First-principles data

Q: What does r2SCAN+rVV10 give for one H2 molecule in amorphous LaAlO3 (at one cell's lowest site, centred 2.34 Å from the nearest atom of the undisturbed glass, closest contact H to O 2.10 Å, at rest) (remark: a learned potential made the glass)?
A: The highest harmonic frequency from the guest-only partial Hessian is 4100 cm⁻¹, the 2nd highest harmonic frequency from the guest-only partial Hessian is 740 cm⁻¹, the 3rd highest harmonic normal-mode frequency of the gas species with the glass network fixed is 670 cm⁻¹, the 4th highest guest harmonic frequency in the frozen-host approximation is 460 cm⁻¹, the 5th highest guest harmonic frequency in the frozen-host approximation is 440 cm⁻¹ and the 6th highest guest harmonic frequency in the frozen-host approximation is 200 cm⁻¹.

Q: What does optB88-vdW//rev-vdW-DF2 give for the decomposition of AlH(CH<sub>3</sub>)<sub>2</sub>* to AlH(CH<sub>3</sub>)* + CH<sub>3</sub>* on the (110) face of RhAl terminated by both aluminum and rhodium and carrying 15.8 Al adatoms per square nanometer (1.01 nm² cell) (remark: the same calculation in rev-vdW-DF2 missed its lab check on clean surfaces' barriers; the surface itself rearranges; the clean surface's value is doubtful)?
A: The ΔE<sub>TS</sub> relative to the clean surface (gas-phase reference for both) is 0.53 eV.